Computed values

## amorphous mixed oxide of indium, gallium and zinc in the atomic proportions 4:2:3, nearest metal to an H on metal at an O vacancy holding one H (charge -1; with two electrons trapped on metals)
HSE06 on r2SCAN geometries results
remark: such values missed their lab check, which had only other elements; a learned potential made the glass; most sites may ionize in a larger cell; some sites include a lasting rearrangement of the glass; most sites are probably less stable than at charge +1
size of the quadrupole coupling C_Q of ¹¹⁵In (mean over 6 sites where that is In): 236 MHz
size of the quadrupole coupling C_Q of ¹¹⁵In (lowest of 6 sites where that is In): 157 MHz
size of the quadrupole coupling C_Q of ¹¹⁵In (highest of 6 sites where that is In): 336 MHz
scatter (1σ) of the size of the quadrupole coupling C_Q of ¹¹⁵In (over 6 sites where that is In): 74 MHz

## reaction Ir(MeCp)(cod)* → Ir(cod)* + (MeCp)* on Ir(111) precovered with 3.7 NH per nm², 1.61 nm² cell, cod: 1,5-cyclooctadiene
rev-vdW-DF2 results
remark: this method missed its lab check on clean surfaces' barriers; the layer has a lower arrangement that the search missed; the barrier may be too high, as the path starts above the reactants' lowest state; the search may have missed a lower arrangement of the layer; the saddle is mainly another motion than the bond's breaking; it binds differently on the clean surface; the clean surface's value is doubtful
energy of the transition state less that on the clean surface, both relative to the gas: 0.84 eV

## cubic Ge (Fd-3m, No. 227), interstitial palladium atom at a 30° Shockley partial dislocation, Burgers vector 1/6⟨112⟩, line along ⟨110⟩, glide plane (111), core structure: glide set, with its core atoms paired along the line, one defect per 16.1 Å of line
HSE06 on r2SCAN geometries results
remark: not checked against measurements; an electronic state is unsure
most stable charge state (at the core, Fermi level at mid-gap): 0.00 e
most stable charge state (in the bulk, Fermi level at mid-gap): 0.00 e

## α-cristobalite SiO2(101) with a single-silanol surface concentration of 4.9 × 10¹⁴ cm⁻², reaction O-Ge(OEt)3* + Se(SiMe3)2 → O-Ge(OEt)2(Se(SiMe3))* + SiMe3(OEt) (ligand swap with a co-reactant; following O-H* + Ge(OEt)4 → O-Ge(OEt)3* + EtOH; the grafted Ge is bonded to one O of the surface), cell area 1.63 nm²
r2SCAN+rVV10 results
length of the new Ge-Se bond in the product: 2.30 Å

## aqueous [Hf(C2H3O2)2(OH)4]²⁻, pentagonal bipyramidal, singlet, ligand bound by 3 carboxyl O; ligand, in any protonation state: acetate
B3LYP-D4/C-PCM with 12 explicit outer waters results
mean bond length from Hf to the ligand's carboxyl O: 2.316 Å
mean bond length from Hf to hydroxide: 2.093 Å
number of hydrogen bonds donated to the outer waters: 3
number of hydrogen bonds accepted from the outer waters: 12

## amorphous mixed oxide of indium, gallium and zinc in the atomic proportions 1:4:1, O atom (bonded to 2 Ga and 1 Zn; 2.70 Å from the defect) at interstitial H (charge -1; as a hydroxyl; nearest metals Zn at 2.4 Å, Ga at 2.4 Å, Ga at 2.4 Å, Ga at 2.5 Å and Ga at 2.7 Å)
r²SCAN results
remark: not checked against measurements; a learned potential made the glass; metals trap two of the electrons, and in HSE06 such forms are almost never as stable as charge +1; includes a lasting rearrangement of the glass; without the cell's charged background, about 0.2 eV higher per unit of positive charge; with the core hole its sign may differ
initial-state O 1s binding-energy shift (relative to its element's mean in the defect-free film): -0.40 eV
initial-state O 1s binding-energy shift (relative to the same atom without the defect): 0.48 eV

## clean rutile SnO2(110), ordered monolayer of the carboxylic acid C7H6O2 (R-COOH → RCOO* + H*, R = phenyl, H* on a surface anion)
optB88-vdW on rev-vdW-DF2 geometries results
remark: not checked against measurements; sensitive to the slab's thickness; a small difference, which magnifies errors
reaction energy per added molecule (on going from 2.33 to 3.11 per nm², negative if favourable): -2.4 eV
reaction energy per added molecule (on going from 3.11 to 4.66 per nm², negative if favourable): -2.0 eV

## the aqueous equilibrium [Cu(C10H12N2O8)]²⁻ + H2O ⇌ [Cu(C10H12N2O8)(OH)]³⁻ + H⁺, ligand, in any protonation state: ethylenediaminetetraacetate
r2SCAN-D4/SMD//B3LYP-D4 with 12 explicit outer waters results
remark: the same calculation in ωB97M-V/SMD missed its lab check; the method's mean absolute error on like measurements is 2.6 log units
pKa at 25 °C: 8.6

## a-InGaZnO4 with OH coverage of 6.9 nm⁻², surface Ga atom (bonded to 4 O, and to O of the adsorbate; 2.2 Å below the adsorbate-free surface's top heavy atom) beside the adsorbed product of the step O-InCl2* + H2O → O-InCl(OH)* + HCl (earlier: InCl3 monomer binds at O-H and loses Cl as HCl), θ = 0.86 nm⁻²
HSE06 ΔSCF on r2SCAN+rVV10 geometries results
remark: its lab check passed, but had no case like this; one small patch, and a learned potential made the glass; the surface is metastable, as it has a lower form; the product may have lower forms
core-level Ga 2p3/2 binding-energy shift (relative to the substrate's own line): 0.03 eV

## SiH2I2 adsorbed on Si-terminated PtSi(011) (axes b < a < c) precovered with 6.3 I per nm², supercell area of 1.58 nm²
rev-vdW-DF2 results
remark: the surface itself rearranges
net Bader charge on the adsorbate: 0.00 e
work function change on adsorption: 0.12 eV
highest harmonic wavenumber of the adsorbate: 2213 cm-1

## Cl on Se's site beside a vacancy of Se in the same plane in free-standing monolayer 2H-MoSe2
r2SCAN+rVV10 results
most stable charge with Fermi level in mid gap: 0.00 e

## monoclinic HfO2 (P21/c, No. 14), V_O-V_Hf pair, at the O site with 3 Hf neighbors (average distance 2.08 Å), spin moment 0 μB in the -2 charge state and 1 μB in the -3 charge state, with the -2 charge state in a metastable structure
HSE results
remark: such barriers missed their lab check, and real ones can be far lower
classical capture barrier from the configuration-coordinate curves (electron capture at charge -2): 0.04 eV
Marcus capture barrier (electron capture at charge -2): 0.04 eV

## hydroxylated m-ZrO2(-111) at a bridging OH coverage of 4.5 nm⁻², surface O atom (bonded to H and Zr, and to Hf of the adsorbate; 0.9 Å above the adsorbate-free surface's top heavy atom) beside intact adsorbed HfBr4, θ = 0.75 nm⁻²
r2SCAN+rVV10 results
remark: a bond of the surface opens
bond length O-H: 0.96 Å
bond length O-Zr: 2.17 Å
bond length O-Hf (to the adsorbate): 2.09 Å

## In-Ga-O in the amorphous phase (In:Ga at. ratio 1:2), O atom (of a hydroxyl; neighbours Ga at 1.85 Å (which has 4 O), In at 2.15 Å (6 O); H at 0.974 Å; 0.97 Å from the defect) at interstitial H (charge +1; as a hydroxyl; nearest metals Ga at 2.4 Å, In at 2.6 Å, In at 2.7 Å, In at 3.0 Å and Ga at 3.1 Å)
HSE06 on r2SCAN geometries results
remark: such values missed their lab check; a learned potential made the glass; the sign means little, as η is near 1
quadrupole coupling C_Q of ¹⁷O: 7.23 MHz
field-gradient asymmetry η: 0.90

## amorphous mixed oxide of indium, gallium and zinc in the atomic proportions 1:2:1, O atom (neighbours Ga at 1.86 Å (which has 4 O), Ga at 1.88 Å (4 O), Zn at 1.90 Å (3 O); 2.85 Å from the defect) at an O vacancy (charge +2; the missing O was bonded to 1 In, 1 Ga and 2 Zn; nearest metals Ga at 2.5 Å, In at 2.6 Å, Zn at 2.6 Å, Zn at 3.4 Å and Ga at 3.5 Å)
LAK on r2SCAN geometries results
remark: such values missed their lab check; a learned potential made the glass
quadrupole coupling C_Q of ¹⁷O: 6.24 MHz
field-gradient asymmetry η: 0.30

## hexagonal NbB2 (P6/mmm, No. 191), F_i defect, preferred site, F with 1 B nearest neighbors, HF as F source and H2 as by-product
PBEsol on rescaled r2SCAN geometries results
remark: not checked against measurements; the real crystal is probably full of vacancies, unlike this ideal one
solution energy (without zero-point energy): 6.35 eV
solution energy (with zero-point energy from r2SCAN): 6.32 eV

## amorphous Ga-Zn oxide (Ga:Zn = 2:1), O atom (of a hydroxyl; neighbours Ga at 1.85 Å (which has 4 O), Ga at 1.87 Å (4 O); H at 1.053 Å; 1.05 Å from the defect) at interstitial H (charge +1; as a hydroxyl; nearest metals Ga at 2.2 Å, Ga at 2.4 Å, Ga at 2.6 Å, Ga at 3.1 Å and Zn at 3.3 Å), 1 eV broadening, energy scale calibrated to ZnO's measured peak
r2SCAN with half a core hole results
remark: such values missed their lab check; a learned potential made the glass
onset of the O K-edge absorption (where the cross-section reaches 0.25 Mb): 534.05 eV
centroid of the O K-edge absorption (over 528 to 548 eV): 540.72 eV
peak energy of the O K-edge absorption (1st of 3 peaks): 538.1 eV
peak energy of the O K-edge absorption (2nd of 3 peaks): 540.3 eV
peak energy of the O K-edge absorption (3rd of 3 peaks): 542.0 eV

## Pd/Au(100), single adatom at a close-packed step
transition-state theory on RPBE with r2SCAN+rVV10's prefactor results
remark: the same calculation in r2SCAN+rVV10 missed its lab check on barriers
rate per path of descending the step by a hop (25 °C): 0.0021 s⁻¹
rate per path of descending the step by a hop (100 °C): 2.4 s⁻¹
rate per path of descending the step by a hop (250 °C): 7100 s⁻¹
rate per path of descending the step by a hop (400 °C): 600000 s⁻¹

## orthorhombic Cu3Sn (Pmmn, No. 59), (100) slab, D0a structure, axes b < c < a, 16.4 Å slab, relaxed in the 1×1 cell, cut between atomic planes 1.35 Å apart, with Cu and Sn outermost on one side and Cu on the other, on the side cut with Cu and Sn outermost, for the Cu atom 1.41 Å below the outermost atom
r²SCAN results
outward displacement from the bulk site: 0.05 Å
lateral displacement from the bulk site: 0.00 Å
Bader charge: -0.14 e
shortest Cu-Cu distance: 2.578 Å

## orthorhombic Si2N2O (Cmc21, No. 36), Bi_Si defect, spin magnetic moments of 1 and 0 μB in charge states -2 and -3, respectively, metastable in charge state -2
DD-r2SCAN + one-dimensional multiphonon theory with HSE06 coupling results
remark: it has rearranged away from the named sites; one charge is never the lowest (negative U); the same atoms are lower as another defect; one vibration describes it poorly; the repulsion is overstated; such values missed their lab check badly, and real capture can be far faster
direct multiphonon capture cross-section at 300 K (electron capture at charge -2): 3.7e-21 cm²

## 2-atom Rh cluster on bare hexagonal La2O3(0001), most stable horizontal arrangement
r2SCAN+rVV10 results
shortest Rh-Rh distance within the cluster: 2.33 Å
shortest distance to a surface O atom: 1.95 Å
net Bader charge on the cluster: -0.11 e
net Hirshfeld spin moment on the cluster: 1.9 μB
adhesion energy against the free cluster frozen in this shape (positive if bound): 3.37 eV

## 4H-SiC (P63mc) with Tl on 1.56% of the C sites (7.6×10²⁰ cm⁻³), periodic array of neutral dopants, site beside 4 Si (hexagonal), at the undoped r2SCAN lattice, site symmetry 3m, no spin-orbit coupling
HSE06 on r2SCAN geometries results
remark: not checked against measurements; another form is close in energy, and other methods may prefer it
band velocity relative to the undoped band's (corrected for the array's band folding, valence band, at the level that one hole per dopant would reach): 0.93
spectral weight kept by the unfolded band (valence band, at the level that one hole per dopant would reach): 84 %
share of the band on Tl (valence band, at the level that one hole per dopant would reach): 0.4 %
share of the band on the replaced atom before doping (valence band, at the level that one hole per dopant would reach): 1.2 %

## monoclinic (P21/c) Hf0.5Zr0.5O2 with K on 6.25% of the cation sites and compensating vacancies on 4.69% of the O sites, stress-free, one quasi-random Hf15Zr15K2O61 cell
r2SCAN+rVV10 results
remark: not checked against measurements
Hill bulk modulus: 171 GPa
Hill shear modulus: 85 GPa

## bond-cleaving attack of HF, accompanied by H3PO4, on the Si–N bond of the Si3N4 cluster model Si(NH2)2(OH)-N(SiH3)2 in water, associative mechanism, 3 additional explicit waters, preformed etchant complex at 1 mol/L
PBE0-D3(BJ)/SMD//B3LYP-D4 results
remark: this method missed its lab check; in ωB97M-V/SMD it lies below a neighboring minimum, so is no barrier from that side
Gibbs energy of the first transition state relative to the separated reactants (Si-O forms, 25 °C): -3.0 kJ/mol

## the gas-phase oxygen transfer Ru(CO)3 + N2O → RuO(CO)3 + N2
transition-state theory with Eckart tunneling on r2SCAN-D4//ωB97X-D3(BJ) results
remark: the same calculation in ωB97M-V missed its lab check on rates; spin-contaminated; overstated, as the saddle lies below the reactants; a far lower saddle may exist
log10 of the rate constant in cm³ molecule⁻¹ s⁻¹ (100 °C, high-pressure limit): -13.2
log10 of the rate constant in cm³ molecule⁻¹ s⁻¹ (200 °C, high-pressure limit): -13.3
log10 of the rate constant in cm³ molecule⁻¹ s⁻¹ (300 °C, high-pressure limit): -13.3
log10 of the rate constant in cm³ molecule⁻¹ s⁻¹ (400 °C, high-pressure limit): -13.3

## In-Zn-O in the amorphous phase (In:Zn at. ratio 1:2), O atom (bonded to 1 In and 2 Zn; 2.87 Å from the defect) at an O vacancy holding one H (charge -1; as H on metal; the missing O was bonded to 2 In and 2 Zn; nearest metals In at 1.9 Å, Zn at 2.1 Å, Zn at 2.1 Å, In at 2.2 Å and Zn at 3.5 Å)
r²SCAN results
remark: not checked against measurements; a learned potential made the glass; it may ionize in a larger cell; metals trap two of the electrons, and in HSE06 such forms are almost never as stable as charge +1; without the cell's charged background, about 0.2 eV higher per unit of positive charge; with the core hole its sign may differ
initial-state O 1s binding-energy shift (relative to its element's mean in the defect-free film): -0.31 eV
initial-state O 1s binding-energy shift (relative to the same atom without the defect): -0.01 eV

## SiO2 on (001)-oriented Si, Si dangling bond (backed by three Si, a centre of the Pb family) near the interface, 0.9 Å into the Si from interface 1, total charge 0, reaction: Si-Cl + H2O → Si-OH + HCl
r2SCAN + transition-state theory with a kT/h prefactor results
remark: one path at one site in one model; not checked against measurements
log10 of the zero-point-corrected forward rate per second (at 125 °C): -5.0
log10 of the zero-point-corrected forward rate per second (at 400 °C): 2.6

## [VO(C4H4O6)(H2O)3] in water, octahedral, doublet, ligand bound by 1 alcohol O and 1 carboxyl O, protonated at alcohol O and carboxyl O; ligand, in any protonation state: L-tartrate
ωB97M-V/SMD//B3LYP-D4 with 12 explicit outer waters results
total intrinsic atomic orbital charge on the outer waters: 0.19 e

## GaN, Li_i-B_Ga pair, charge +1, Cs symmetry, local vibrational mode: the highest of 9
r²SCAN results
angle of the motion from the c axis (for the defect's B): 71 degrees

## gaseous TiCp2Me, name: bis(cyclopentadienyl)(methyl)titanium
G0W0@ωB97X-D3(BJ)//ωB97X-D3(BJ) results
remark: not checked against measurements
binding energy of occupied level 7 (counted from the highest, with levels of like energy grouped): 12.5 eV
binding energy of occupied level 8 (counted from the highest, with levels of like energy grouped): 13.0 eV
binding energy of occupied level 9 (counted from the highest, with levels of like energy grouped): 13.1 eV
binding energy of occupied level 10 (counted from the highest, with levels of like energy grouped): 13.7 eV
binding energy of occupied level 11 (counted from the highest, with levels of like energy grouped): 13.8 eV
binding energy of occupied level 12 (counted from the highest, with levels of like energy grouped): 17.5 eV

## (110)-stacked superlattice of perovskite-structured SrTiO3 and SrZrO3, period of 3 + 1 cation layers, stress-free P21 structure, a ≤ b in pseudocubic notation
r2SCAN+rVV10 results
remark: not checked against measurements
lattice constant a: 3.926 Å
lattice constant b: 3.968 Å
lattice constant c: 3.979 Å
volume per formula unit: 61.99 Å³
mean bond angle at the anions that join octahedra: 166.9 degrees
largest deviation of a cell angle from 90°: 0.1 degrees

## Si–Si bond-breaking reaction in H2O solution between the NH2O⁻ anion and an edge SiHF-Si unit of the H-saturated Si10 cage representing a silicon (100) facet, 3 additional explicit water molecules, 1 M etchant, associative mechanism
r2SCAN-D4/SMD//B3LYP-D4 results
remark: this method missed its lab check; the change with temperature is unreliable; another path, with a much lower barrier, may be taken instead
log10 of the Eyring rate per bond in s⁻¹ (80 °C, 1 mol/L of etchant): 6.7